crystal	space group	system	functional	remark	result	measured
(001)-oriented orthorhombic magnesium selenate surface	Cmcm, No. 63	-	r²SCAN+U+rVV10	-	surface energy per unit area 0.93 J/m²	-
Na3Fe3TiO8	P2/m	start: r²SCAN	spin-polarised G₀W₀@r²SCAN (with r²SCAN+U's spin-orbit coupling added)	-	G0W0 quasiparticle band gap including spin-orbit coupling (r2SCAN starting point) 2.84 eV; CBM spin splitting (G0W0+SOC, r²SCAN starting point) 0.00 eV; position of the lowest empty d state relative to the CBM from r²SCAN-based G₀W₀ with spin-orbit coupling 0.00 eV	-
K2NiF4-type barium orthostannate	-	-	G₀W₀@r²SCAN, before the exciton	-	calculated fundamental gap from G0W0 without electron–hole interaction 4.92 eV	-
CaAs2O6	P-31m	-	HSE06 with spin-orbit coupling where it matters, at 300 K	-	m*_DOS,e (HSE06) 0.47 m_e	-
orthorhombic TiSe5	Cmcm, No. 63	-	r²SCAN+rVV10	-	area-normalized exfoliation energy 17.7 meV Å⁻²	-
cubic Cd7ZnTe8	F-43m, No. 216	Mn interstitial (Mn_i)	the study of a defect (r²SCAN+rVV10, against HSE06's band edges)	-	formation energy of the interstitial with the Fermi level at midgap, referenced to the pure element 0.65 eV	-
cubic Y4Mg3In	Im-3m, No. 229	-	r²SCAN	-	theoretical density 4.15 g/cm3; E_hull (compound itself excluded from the hull) 0 meV per atom; E_coh 3.27 eV atom⁻¹; density of states at the Fermi energy 1.07 per eV per atom	-
orthorhombic Y2ZnSe	Cmcm, No. 63	-	r²SCAN	-	elongation of the equilibrium crystal shape 1.01; flatness of the Wulff construction 1.68; relative area of the most exposed facet family in the Wulff construction 50 %; Wulff-averaged surface energy 0.71 J/m²; E_f of a 5 nm nanoparticle -1.075 eV atom⁻¹; equilibrium morphology sphericity 0.82	-
face-centered cubic lead	-	-	r²SCAN	-	theoretical density 11.03 g/cm3; E_coh 2.82 eV atom⁻¹; density of states at the Fermi energy 0.49 per eV per atom	density 11.35 g/cm³ (293 K), cohesive energy 195.2 kJ/mol (enthalpy of atomisation)
Cs3(O2)2	Fdd2	-	HSE06	-	calculated min. direct gap 0.42 eV; calculated band-gap energy (incl. SOC) 0.29 eV	-
cubic Hf7Sn8TcF48	Fm-3m, No. 225	-	r²SCAN0	the magnetic order is undecided	max. atomic moment 1.80 μ_B; Js 0.03 T	-
tetragonal Zr3Tc2In	P4/mmm, No. 123	-	r²SCAN+rVV10	-	elongation of the equilibrium crystal shape 1; flatness of the Wulff construction 1.318; relative area of the most exposed facet family in the Wulff construction 23 %; Wulff-averaged surface energy 2.15 J/m²; E_f of a 5 nm nanoparticle -0.138 eV atom⁻¹; equilibrium morphology sphericity 0.94	-